{"formula": "Cd2HgSSe2 (010) surface", "sg": "No. 36", "case": "7.4 Å thin film", "xc": "sX-LDA", "electron affinity (EA) [eV]": 4.62}
{"formula": "ordered CaSe0.8Te0.2 (001) surface", "sg": "No. 87", "case": "11.9 Å thin film", "xc": "HSE06", "electron affinity (EA) [eV]": 2.28}